Computed values

Calculations on a substitutional ruthenium impurity at the platinum site (Ru(Pt)) in B20 PtAl (1 out of 16) with rev-vdW-DF2 yield a density of states within about 0.4 eV of the Fermi energy of 0.329 states/eV per atom.

Calculations on a (1 1 0) slab of tetragonal NbV₂Mo in #123 (d_slab = 6.5 Å) with HSE06 yield a density of states within about 0.2 eV of the Fermi energy of 1.003 states/eV per atom.

Calculations on neutral hydrogen in an interstitial position (Hᵢ) in monoclinic Ca₂MnGe₂ in #12 (30-atom host supercell, chemical potentials taken from the elemental phases) with r2SCAN yield a formation energy of -0.44 eV.

Calculations on a neutral scandium-site vacancy (V(Sc)) (next to 2 C and 1 O) in rhombohedral Sc₈C₃O in #166 (48-atom host supercell, chemical potentials taken from the elemental phases) with r2SCAN yield a formation energy of 3.17 eV.

With HSE06, we obtain for a neutral tellurium-site vacancy (V(Te)) (site 3 of 3) in monoclinic ordered CdS₀.₆₂₅Te₀.₃₇₅ in #8 (supercell of 32 atoms) an average outward breathing displacement of the defect's nearest neighbours of -0.314 Å and a displacement d_max of the most displaced host atom of 0.740 Å.

Calculations on a thin (010)-oriented layer of Y₂GeAs (~11 Å thick, indexed on the ordered crystal's axes, outermost Y replaced by Sc) with r2SCAN yield a density of states within about 0.2 eV of the Fermi energy of 0.435 states/eV per atom.

Calculations on a neutral aluminum-site vacancy (V(Al)) in tetragonal Y₂PtAl in #123 (supercell of 32 atoms) with PBEsol yield a density of states within about 0.4 eV of the Fermi energy of 0.532 states/eV per atom.

Calculations on the (100) surface of LaAu2Zn2 in I4/mmm (8.2 Å film) with BEEF-vdW yield a density of states within about 0.2 eV of the Fermi energy of 0.627 states/eV per atom.

Calculations on the (100) surface of Ni2SnSb in Pmmn (11.9 Å film) with r2SCAN yield a density of states within about 0.2 eV of the Fermi energy of 0.563 states/eV per atom.

With AM05, we obtain for a substitutional tantalum impurity at the manganese site (Ta(Mn)) in tetragonal PtMn in #123 (1 out of 16) (remark: doubtful: the run may have ended in a false, metastable or unconverged electronic or spin state) a density of states within about 0.4 eV of the Fermi energy of 0.596 states/eV per atom.

With PBEsol, we obtain for F substituting for C (site 1 of 3) in Ti3MoC3N in R3m (1 in 12) a density of states within about 0.4 eV of the Fermi energy of 0.356 states/eV per atom.

With HSE06, we obtain for monoclinic CuAgCdSiS₂Te₂ in #5 an energy relative to the composition-weighted average of Cu₂CdSiS₂Te₂ and Ag₂CdSiS₂Te₂ in their Fmm2 forms of 0.707 meV atom⁻¹.

With r2SCAN, we obtain for a (1 0 1) slab of tetragonal SrNi₄Sn₂ in #140 (d_slab = 8.2 Å) a calculated electronic band gap of 0.00 eV.

Calculations on monoclinic HfZrCoSi₂ in #12 with PBEsol yield a density of states within about 0.4 eV of the Fermi energy of 0.614 states/eV per atom.

Calculations on a neutral chromium-on-cobalt antisite (Cr(Co)) in cubic Ti₂CrCo in #225 (supercell of 32 atoms) with r2SCAN (remark: doubtful) yield a density of states within about 0.4 eV of the Fermi energy of 0.923 states/eV per atom, a spin polarization around the Fermi energy of -46.03 %, a total spin moment per cell of 15.19 μB and a largest single-site spin moment (m_max) of 2.226 μB.

Calculations on neutral hydrogen in an interstitial position (Hᵢ) in trigonal In₅GaTeSe₅ in #156 (36-atom host supercell, chemical potentials taken from the elemental phases) with rVV10 yield a formation energy of 1.48 eV.